First-principles data

hybrid DFT (HSE06) run on La₂CoSi in R3m, (112̄0)-oriented surface, film thickness 4.0 Å finished: WF = 3.1 eV
HSE12s run on Hf₂ZrCoCu₂Al₃ in Amm2, (010)-oriented surface, film thickness 11.1 Å finished: WF = 3.5 eV
vdW-DF-cx run on YInSn in P3m1, (112̄0)-oriented surface, film thickness 11.4 Å finished: WF = 3.8 eV
optB88-vdW run on Ag3SF2 in Immm, (010) surface, 9.8 Å film finished: WF = 5.6 eV
hybrid DFT (HSE06) run on Ni₂CuIn₂, slab model of the (112̄0) surface, roughly 8 angstroms thick, using the ordered phase's crystallographic axes, outermost indium atoms replaced by silver finished: WF = 4.3 eV
DFT (LDA) run on Ti₂Co₂NiSi₄ in P3̄m1, (112̄0)-oriented surface, film thickness 5.7 Å finished: WF = 4.2 eV
vdW-DF2 run on CaZnIn in P-62m, (10-10) surface, 6.3 Å film finished: WF = 3.3 eV
DFT (r2SCAN) run on TiMoC in I4₁md, (110)-oriented surface, film thickness 7.5 Å finished: WF = 3.5 eV
DFT (LDA) run on Mo3InS3 in P63/m, (0001) surface, 6.6 Å film finished: WF = 4.8 eV
hybrid DFT (HSE06) run on Ta₃AsP₂ in P6̄m2, (112̄0)-oriented surface, film thickness 8.3 Å finished: WF = 4.3 eV
DFT-PBEsol run on LaY₃Ag₂ in P4/mmm, (110)-oriented surface, film thickness 10.1 Å finished: WF = 3.2 eV
DFT (LDA) run on Sb4STe5, As substituting for Te (site 3 of 3) in a sheet, 1 in 10 finished: WF = 5.1 eV
hybrid DFT (HSE06) run on Hf₅N₄ in I4/m, (100)-oriented surface, film thickness 10.6 Å finished: WF = 2.7 eV
mBEEF run on CaTi₂Ir₃ in P4/mmm, (101)-oriented surface, film thickness 8.7 Å finished: WF = 3.7 eV
DFT-PBEsol run on RhCo₂NiAl₄ in R3̄m, (101̄0)-oriented surface, film thickness 5.9 Å finished: WF = 4.4 eV
DFT (LDA) run on ordered W₀.₅Mo₀.₅Te₂, substitutional Ta impurity at the W site (Ta_W) in a sheet, 1-in-6 replacement finished: WF = 5.2 eV